Computed values

crystal, system, functional, remark, Sb 5p share of the extra electron's orbital in the relaxed anion [%], Cl 3p share of the extra electron's orbital in the relaxed anion [%], root-mean-square radius of the extra electron's orbital in the relaxed anion [Å]
gaseous SbFCl, name: chlorofluoroantimony, ωB97M-V//ωB97X-D3(BJ), a ground state's spin is unsure, 89, 5, 1.9